First-principles data

## tetragonal C3Hf2Nb (I4/mmm), (001)-oriented surface, 6.8 Å film
LDA results
WF: 3.83 eV

## monoclinic Mo3Ta4 (C2/m), (100)-oriented surface, 5.1 Å film
HSE06 results
WF: 4.27 eV

## tetragonal Ni2Ti3 (P4/mmm), (110)-oriented surface, 6.3 Å film
r²SCAN results
WF: 3.94 eV

## monoclinic C4RuSr3 (C2/m), (010)-oriented surface, 9.4 Å film
PBEsol results
WF: 3.35 eV